Computed values

Q: What does r²SCAN+rVV10 give for an As dangling bond (backed by two Ga and one Al) near the interface of Al2O3 on As-terminated GaAs(001) (1.0 Å into the GaAs from interface 2, the lower As-terminated (001) face of GaAs against Al2O3, total charge 0, reaction: As-H + H2O → As-OH + H2) (remark: one path at one site in one model; not checked against measurements)?
A: The total-energy change from initial to final state is -0.23 eV.

Task: estimate the rev-vdW-DF2 result for an ordered monolayer of the carboxylic acid C12H24O2 (R-COOH → RCOO* + ½ H2, R = undecyl) on clean Ir(111) (molecular coverage 3.93 nm⁻², 1 per periodic cell) (remark: not checked against measurements; a thicker slab probably binds a little more strongly).
Answer: monolayer formation energy per molecule from the uncoated substrate and the vapor (negative values favorable) -1.62 eV and reaction energy per unit area relative to the uncoated surface and gas-phase molecules (negative = favorable) -6.4 eV/nm²

Task: estimate the ωB97M-V//r²SCAN+rVV10 result for NH₂ on chlorinated α-phase Al₂O₃(0001), terminal Cl density 5.1 nm⁻², bridging OH density 5.1 nm⁻² (coverage 0.73 per nm², reacted: NH3 (with H from the surface, unbound)) (remark: not checked against measurements; other products may be lower).
Answer: reactive adsorption energy relative to the gas-phase molecule (negative = exothermic) -1.40 eV

Q: What does HSE06 on r²SCAN geometries give for an O atom (bonded to 2 In and 1 Ga; 2.65 Å from the defect) at an O vacancy holding one H (charge +1; as H on metal; the missing O was bonded to 2 In and 2 Ga; nearest metals Ga at 1.6 Å, In at 2.2 Å, In at 2.3 Å, Ga at 2.6 Å and Ga at 3.6 Å) in amorphous indium-gallium oxide (1:1 In:Ga) (remark: such values missed their lab check; a learned potential made the glass)?
A: The ¹⁷O C_Q is 4.05 MHz.

Q: What does HSE06 on r²SCAN geometries give for a Zn atom (bonded to 4 O; to 5 O without the defect; 2.37 Å from the defect) at interstitial H (charge -1; as a hydroxyl; nearest metals Zn at 2.4 Å, Ga at 2.4 Å, Ga at 2.5 Å, Ga at 2.7 Å and In at 2.9 Å) in In-Ga-Zn oxide (amorphous, 3:2:1 metal atomic ratio) (remark: such values missed their lab check; a learned potential made the glass; metals trap two of the electrons, and in HSE06 such forms are almost never as stable as charge +1; includes a lasting rearrangement of the glass)?
A: The ⁶⁷Zn quadrupolar coupling constant C_Q is -25.7 MHz.

Q: What does PBEsol on rescaled r²SCAN geometries give for Sᵢ migration in CoSi (space group P2₁3) (remark: not checked against measurements; the small cell strains the interstitial, raising its energy; the small cell strains the saddle, raising its energy)?
A: The 3D migration energy barrier E_m without zero-point correction is 0.42 eV and the ZPE-corrected 3D migration barrier (ZPE from r2SCAN) is 0.41 eV.

Q: What does DD-PBE0 on HSE06 geometries give for the Cd–Cd complex (CdGa–CdGa) in GaN (charge +1, spin 3/2, about C1 symmetry, nucleus: Ga with 4 N at 1.94 Å, 3.86 Å from the atom with the most spin) (remark: the isotropic part lacks core polarization)?
A: The Fermi contact term for ⁶⁹Ga is -27.7 MHz and the anisotropic part (A∥ − a_iso)/2 of the ⁶⁹Ga hyperfine interaction is 0.65 MHz.

Task: estimate the ωB97M-V/SMD//B3LYP-D4 result for Si-N bond cleavage in Si(NH₂)₂F-N(SiH₃)₂ (silicon nitride cluster model) by HO₂⁻ in water, O-O bond of HO₂⁻ retained (3 additional explicit water molecules, 1 M etchant, associative mechanism) (remark: this method missed its lab check).
Answer: relative Gibbs energy of the pre-reactive complex (25 °C, separated reactants as zero) 16.2 kJ/mol, free energy of TS1 (Si–O formation with H transfer) relative to the isolated reactants at 25 °C 37.1 kJ/mol, ΔG of the first intermediate (adduct) vs. separated reactants at 25 °C -10.4 kJ/mol, ΔG‡(TS2, H transfer) measured from the separated reactants at 25 °C 2.0 kJ/mol, free energy of intermediate 2 (an adduct) with respect to the isolated reactants at 25 °C -6.6 kJ/mol and Gibbs free energy of the third transition state (Si–O bond formation with 2 H transfers) relative to the separated reactants at 25 °C 36.8 kJ/mol

Task: estimate the LAK on r²SCAN geometries result for a Ga atom (bonded to 4 O and 1 H; to 4 O without the defect; 1.77 Å from the defect) at interstitial H (charge -1; as H on metal; nearest metals Zn at 1.6 Å, Ga at 1.8 Å, In at 2.8 Å, In at 3.1 Å and In at 3.3 Å) in In-Ga-Zn oxide (amorphous, 2:1:2 metal atomic ratio) (remark: such values missed their lab check; a learned potential made the glass; usually not the lowest form at this charge).
Answer: NQCC C_Q for Ga-71 13.5 MHz

Q: What does LAK on r²SCAN geometries give for a Zn atom (bonded to 4 O at 1.92 to 2.00 Å) in In-Ga-Zn oxide (amorphous, 2:1:3 metal atomic ratio) (non-defective cell, melt-quench realization 7) (remark: such values missed their lab check; a learned potential made the glass)?
A: The ⁶⁷Zn quadrupolar coupling constant C_Q is -12.8 MHz.

Task: estimate the DD-PBE0 on r²SCAN geometries result for amorphous Ge₂As₃Se₅ with one added Rh atom (charge q = +1, E_F − E_VBM = E_g/2, mean of the per-cell minimum-energy sites) (remark: not checked against measurements; a learned potential made the glass; the guest binds to a flaw of the glass in some cells).
Answer: E_sol (ref. free Rh atom) -5.25 eV

Q: What does ωB97M-V/SMD//B3LYP-D4 with no outer waters give for the aqueous conversion of [TaO(C2H4NO2)2(OH)2]⁻ (pentagonal bipyramidal, singlet, ligand bound by 2 amine N and 2 carboxyl O) to [TaO(C2H4NO2)(C2H5NO2)(OH)3]⁻ (octahedral, singlet, ligand bound by 1 amine N and 1 carboxyl O, protonated at amine N) (balanced by liquid water; ligand, in any protonation state: glycinate) (remark: not checked against measurements)?
A: The ΔG⦵ at 25 °C is 24.0 kJ/mol.

Task: estimate the DFT-PBEsol result for the band of the antisymmetric C-H stretch of CH3 bonded to N (the 3rd highest in wavenumber of 3 such; one mode per cell) at the reacting site after the step N-H* + Hf(NMe2)4 → N-Hf(NMe2)3* + HNMe2 on β-Si₃N₄(101̄0) with 4.5 NH₂/nm² and 4.5 NH/nm² (cell area 1.3 nm²) (remark: the product may have lower forms).
Answer: average length of the stretching bonds 1.118 Å

Q: What does transition-state theory on RPBE//r²SCAN+rVV10 give for the reaction PH2C(CH3)3(g) → PHC(CH3)3* + H* (dissociative adsorption; PHC(CH3)3 goes to the Al atom and H to the Sb atom) at two bonded surface atoms (bare Al and bare Sb) on bare AlSb(110) (1.61 nm² surface cell) (remark: r2SCAN+rVV10 missed its lab check on barriers)?
A: The common logarithm of the rate constant in s⁻¹ for the adsorbed reactant to cross the barrier at 400 °C is 2.7, the common logarithm of the rate constant in s⁻¹ for the adsorbed reactant to cross the barrier at 550 °C is 4.6 and the common logarithm of the rate constant in s⁻¹ for the adsorbed reactant to cross the barrier at 700 °C is 5.9.

Task: estimate the DFT-r2SCAN result for the recoil ejection of H from the surface of MoS₂ monolayer with 1.4 added H atoms/nm² (H knocked outward at 0° to the surface normal, no atom higher, 1 H-S bond to the substrate, 1.40 nm² supercell at 0 K) (remark: on a coarse k-mesh that may miss the band edges).
Answer: calculated pre-recoil slab bandgap 0.79 eV

Task: estimate the HISS + transition-state theory with a kT/h prefactor result for an interface-adjacent O vacancy for o-HfO₂(100) on a-SiO₂ (1.9 Å into the amorphous SiO2 from interface 1, total charge 0, reaction: Si-Si + H2 → Si-H + H-Si) (remark: one path at one site in one model; may include a change elsewhere in the stack; the products have a lower arrangement; not checked against measurements).
Answer: log10 k_r (s⁻¹, ZPE-corrected, T = 125 °C) -14.2 and log10 k_r (s⁻¹, ZPE-corrected, T = 400 °C) -2.9